{"formula": "B2 AlIr", "sg": "Pm-3m", "xc": "SCAN", "remark": "doubtful", "density of states within about 0.2 eV of the Fermi level [states/eV per atom]": 0.181}